Calculated properties

Within LAK on r²SCAN geometries, an O atom (bonded to 1 In and 2 Zn; to 1 In and 3 Zn without the defect; 3.69 Å from the defect) at an O vacancy (charge +2; the missing O was bonded to 1 In, 1 Ga and 1 Zn; nearest metals In at 1.7 Å, Zn at 2.1 Å, Zn at 3.0 Å, Ga at 3.1 Å and Ga at 3.4 Å) in amorphous InGaZnO4 (remark: such values missed their lab check; a learned potential made the glass; includes a lasting rearrangement of the glass) is found to have a ¹⁷O quadrupole coupling constant (C_Q) of 2.90 MHz.
An O atom (bonded to 3 In and 1 Ga; 2.52 Å from the defect) at interstitial H (charge +1; as a hydroxyl; nearest metals In at 2.5 Å, In at 2.7 Å, In at 2.7 Å, In at 2.7 Å and Zn at 2.7 Å) in amorphous indium gallium zinc oxide with an atomic ratio of In:Ga:Zn = 2:2:1 was studied in HSE06 on r²SCAN geometries (remark: such values missed their lab check; a learned potential made the glass; includes a lasting rearrangement of the glass; the sign means little, as η is near 1), where its ¹⁷O quadrupole coupling constant (C_Q) equals 1.74 MHz.
An O atom (bonded to 3 Ga; 3.64 Å from the defect) at interstitial H (charge +1; as a hydroxyl; nearest metals Ga at 2.2 Å, Ga at 2.3 Å, Ga at 2.6 Å, Ga at 2.9 Å and Ga at 2.9 Å) in amorphous form of Ga₂O₃ was studied in HSE06 on r²SCAN geometries (remark: such values missed their lab check; a learned potential made the glass; includes a lasting rearrangement of the glass), where its ¹⁷O quadrupole coupling constant (C_Q) equals 5.42 MHz.
An O atom (bonded to 1 Ga and 3 Zn; 3.88 Å from the defect) at an O vacancy (charge 0; the missing O was bonded to 1 Ga and 3 Zn; nearest metals Ga at 1.4 Å, Zn at 1.7 Å, Zn at 2.0 Å, Zn at 2.2 Å and In at 2.9 Å) in amorphous In-Ga-Zn oxide (In:Ga:Zn = 1:1:2) was studied in r2SCAN (remark: such values missed their lab check; a learned potential made the glass), where its ¹⁷O quadrupole coupling constant (C_Q) equals -2.66 MHz and its electric-field-gradient (EFG) asymmetry η equals 0.75.
Within r2SCAN, an O atom (bonded to 1 In, 1 Ga and 2 Zn; 2.55 Å from the defect) at interstitial H (charge -1; as H on metal; nearest metals Zn at 1.7 Å, Ga at 1.9 Å, Ga at 2.5 Å, Ga at 2.8 Å and Zn at 3.1 Å) in amorphous In-Ga-Zn oxide (In:Ga:Zn = 1:2:1) (remark: such values missed their lab check; a learned potential made the glass; usually not the lowest form at this charge; includes a lasting rearrangement of the glass) is found to have a ¹⁷O quadrupole coupling constant (C_Q) of 1.07 MHz and an electric-field-gradient (EFG) asymmetry η of 0.31.
Within HSE06 on r²SCAN geometries, an O atom (bonded to 3 In and 1 Zn; to 2 In and 2 Zn without the defect; 2.89 Å from the defect) at an O vacancy (charge +2; the missing O was bonded to 1 In and 3 Zn; nearest metals Zn at 1.8 Å, Zn at 2.7 Å, In at 3.1 Å, Zn at 3.5 Å and Ga at 3.6 Å) in amorphous indium gallium zinc oxide with an atomic ratio of In:Ga:Zn = 2:1:2 (remark: such values missed their lab check; a learned potential made the glass; includes a lasting rearrangement of the glass) is found to have a ¹⁷O quadrupole coupling constant (C_Q) of -2.94 MHz.
Within LAK on r²SCAN geometries, an O atom (bonded to 2 In and 1 Ga; 3.29 Å from the defect) at interstitial H (charge +1; as a hydroxyl; nearest metals In at 2.4 Å, In at 2.8 Å, Zn at 2.8 Å, In at 2.8 Å and In at 2.9 Å) in amorphous indium gallium zinc oxide with an atomic ratio of In:Ga:Zn = 3:1:1 (remark: such values missed their lab check; a learned potential made the glass) is found to have a ¹⁷O quadrupole coupling constant (C_Q) of 4.69 MHz.